Simulation summary

r2SCAN+rVV10 predicts that tetragonal Ca2AlO3Cl [P4/nmm] has a density of 3.36 g/cc, a decomposition energy ΔEd (compound minus competing phases) of -10 meV atom⁻¹ and an atomisation energy per atom of 5.83 eV atom⁻¹. DFT-r2SCAN predicts that orthorhombic ScC [Pnma] has a density of 3.81 g/cc, a decomposition energy ΔEd (compound minus competing phases) of 8 meV atom⁻¹, an atomisation energy per atom of 6.41 eV atom⁻¹ and a density of states at the Fermi energy of 0.27 per eV per atom. In the lab, ScC (Fm-3m) shows a density of 3.59 g/cm³. r2SCAN+rVV10 predicts that tetragonal CaB2C2 [I4/mcm] has a density of 2.72 g/cc, a decomposition energy ΔEd (compound minus competing phases) of -80 meV atom⁻¹ and an atomisation energy per atom of 6.49 eV atom⁻¹. r2SCAN+rVV10 predicts that trigonal ZnGeTe2 [P3m1] has a density of 5.87 g/cc, a decomposition energy ΔEd (compound minus competing phases) of 44 meV atom⁻¹ and an atomisation energy per atom of 2.95 eV atom⁻¹.